DFT results

With r²SCAN+rVV10, we obtain for an individual Au adatom on Rh(111) at +1.5% (tensile) in-plane biaxial strain (remark: not checked against measurements; the slab's magnetism may be an artefact) a lowest-barrier direction's hop activation energy of 0.135 eV. With PBEsol, we obtain for an isolated Mo adatom on Al(111) whose top layer contains Pd at a fraction of 1/4 (remark: not checked against measurements; the adatom is partly embedded, or the surface buckles under it; functionals disagree on its spin; the added element's arrangement is assumed) a lowest-barrier direction's hop activation energy of 1.408 eV and an exchange diffusion barrier with a surface atom of 0.028 eV. Calculations on one Au adatom on monolayer MoS₂ stretched biaxially by 1.5% with HSE06//r²SCAN+rVV10 (remark: the same calculation in r2SCAN+rVV10 missed its lab check on barriers) yield a lowest-barrier direction's hop activation energy of 0.072 eV. With r²SCAN+rVV10, we obtain for a lone Ga ad-atom directly on InP(110), with no layer in between (remark: this method missed its lab check on barriers) a lowest-barrier direction's hop activation energy of 0.169 eV and a second-lowest directional hopping barrier for surface diffusion of 0.424 eV. Calculations on an isolated W atom adsorbed on Ru(0001) covered by two pseudomorphic Cu overlayers with RPBE (remark: not checked against measurements; the adatom is metastable, as it's lower once it enters or rearranges the surface; it's partly embedded in the top layer; functionals disagree on its spin; the added element's arrangement is assumed) yield a lowest-barrier direction's hop activation energy of 0.130 eV and an exchange diffusion barrier with a surface atom of 0.238 eV. Calculations on a single germanium adatom supported on monolayer ZrS₂ in the 1T phase with PBEsol (remark: the same calculation in r2SCAN+rVV10 missed its lab check on barriers) yield a lowest-barrier direction's hop activation energy of 0.561 eV. Calculations on an isolated Co adatom on Mo(110) whose top layer contains Zn at a fraction of 1/4 with PBEsol (remark: not checked against measurements; the added element's arrangement is assumed) yield a lowest-barrier direction's hop activation energy of 0.905 eV and an exchange diffusion barrier with a surface atom of 0.744 eV. With RPBE, we obtain for an adsorbed Mn monomer on compressively strained Pt(111) (3%, biaxial) (remark: not checked against measurements) a lowest-barrier direction's hop activation energy of 0.124 eV. Calculations on an isolated W atom on Cu(100) precovered with 1/4 monolayer of N with PBEsol (remark: not checked against measurements; the adatom is metastable, as it's lower once it enters or rearranges the surface; the added element's arrangement is assumed) yield a lowest-barrier direction's hop activation energy of 1.644 eV. With rev-vdW-DF2, we obtain for a lone Ti ad-atom directly on TaC(100), with no layer in between (remark: the same calculation in r2SCAN+rVV10 missed its lab check on barriers; functionals disagree on its spin) a lowest-barrier direction's hop activation energy of 0.153 eV. Calculations on a single Sb_ad on TiN(111) + 1 ML O (adlayer at the next N lattice positions) with RPBE (remark: the same calculation in r2SCAN+rVV10 missed its lab check on barriers; an idealized termination) yield a lowest-barrier direction's hop activation energy of 0.245 eV. With rev-vdW-DF2, we obtain for an isolated Cl adatom on the clean p(2×2) buckled-dimer Si(100) surface (remark: the same calculation in r2SCAN+rVV10 missed its lab check on barriers; the search for paths was incomplete) a lowest-barrier direction's hop activation energy of 1.109 eV and a second-lowest directional hopping barrier for surface diffusion of 1.216 eV. With RPBE, we obtain for a single Nb adatom on bare CoSi2(111), ending in a Si-Co-Si trilayer (remark: the same calculation in r2SCAN+rVV10 missed its lab check on barriers) a lowest-barrier direction's hop activation energy of 2.174 eV. With PBEsol, we obtain for a P adatom on Os(0001) (remark: the same calculation in r2SCAN+rVV10 missed its lab check on barriers) a lowest-barrier direction's hop activation energy of 0.519 eV. With r²SCAN+rVV10, we obtain for a single Os atom adsorbed on monolayer MoSe₂ (remark: this method missed its lab check on barriers; the adatom is metastable, as it's lower once it enters or rearranges the surface; assumes that the spin changes freely along the path) a lowest-barrier direction's hop activation energy of 1.237 eV. Calculations on a single Mn adatom on Re(0001) with r²SCAN+rVV10 (remark: this method missed its lab check on barriers) yield a lowest-barrier direction's hop activation energy of 0.111 eV. With rev-vdW-DF2, we obtain for a lone Cl ad-atom directly on ZrN(100), with no layer in between (remark: the same calculation in r2SCAN+rVV10 missed its lab check on barriers; the saddle is unconfirmed; the program warned about an electronic state) a lowest-barrier direction's hop activation energy of 0.174 eV. With r²SCAN+rVV10, we obtain for a Ta adatom on Mg(0001) (remark: this method missed its lab check on barriers) a lowest-barrier direction's hop activation energy of 0.056 eV. Calculations on an Al adatom on Hf(0001) with PBEsol (remark: the same calculation in r2SCAN+rVV10 missed its lab check on barriers) yield a lowest-barrier direction's hop activation energy of 0.204 eV. With PBEsol, we obtain for an individual Ru adatom on Au(111) at +1.5% (tensile) in-plane biaxial strain (remark: not checked against measurements) a lowest-barrier direction's hop activation energy of 0.110 eV and an exchange diffusion barrier with a surface atom of 0.662 eV. With r²SCAN+rVV10, we obtain for an individual Mn adatom on Ti(0001) at +3% (tensile) in-plane biaxial strain (remark: not checked against measurements; the search for paths was incomplete; functionals disagree on its spin) a lowest-barrier direction's hop activation energy of 0.034 eV. Calculations on a single Pt adatom on Nb(110) with r²SCAN+rVV10 (remark: this method missed its lab check on barriers) yield a lowest-barrier direction's hop activation energy of 0.558 eV. With r²SCAN+rVV10, we obtain for an isolated Ge adatom on clean, distorted cubic TaN(100) (remark: this method missed its lab check on barriers; the slab's magnetism may be an artefact; a soft, vacancy-free slab, unlike the real crystal) a lowest-barrier direction's hop activation energy of 1.018 eV. Calculations on a single Ta adatom on Ir(100) with PBEsol (remark: the same calculation in r2SCAN+rVV10 missed its lab check on barriers) yield a lowest-barrier direction's hop activation energy of 1.555 eV and an exchange diffusion barrier with a surface atom of 1.420 eV. With r²SCAN+rVV10, we obtain for a single ruthenium adatom supported on monolayer PtSe₂ in the 1T phase (remark: this method missed its lab check on barriers; may depend on the cell and k-mesh) a lowest-barrier direction's hop activation energy of 0.808 eV. With PBEsol, we obtain for a single Ge adatom on clean α-Al₂O₃(0001) (remark: the same calculation in r2SCAN+rVV10 missed its lab check on barriers) a lowest-barrier direction's hop activation energy of 0.379 eV. Calculations on a single Bi atom adsorbed on clean orthorhombic NiSi(010) (Pnma axes, b shortest) with RPBE (remark: the same calculation in r2SCAN+rVV10 missed its lab check on barriers; probably depends on the cell's size; the thin slab distorts; the surface is metastable, as it has a lower form) yield a lowest-barrier direction's hop activation energy of 0.416 eV. With r²SCAN+rVV10, we obtain for an isolated W adatom on Ta(110) whose top layer contains Mo at a fraction of 1/4 (remark: not checked against measurements; the added element's arrangement is assumed) a lowest-barrier direction's hop activation energy of 1.332 eV and an exchange diffusion barrier with a surface atom of 1.916 eV. Calculations on an adsorbed Ni monomer on compressively strained W(110) (1.5%, biaxial) with PBEsol (remark: not checked against measurements) yield a lowest-barrier direction's hop activation energy of 0.509 eV. Calculations on an individual Ta adatom on Ni(111) at +1.5% (tensile) in-plane biaxial strain with r²SCAN+rVV10 (remark: not checked against measurements) yield a lowest-barrier direction's hop activation energy of 0.158 eV. Calculations on a single Ir adatom on monolayer h-BN under 1.5% of biaxial tension with PBEsol (remark: the same calculation in r2SCAN+rVV10 missed its lab check on barriers; functionals disagree on its spin) yield a lowest-barrier direction's hop activation energy of 0.314 eV. Calculations on a single Cl adatom on Fe(100) with r²SCAN+rVV10 (remark: this method missed its lab check on barriers) yield a lowest-barrier direction's hop activation energy of 0.060 eV.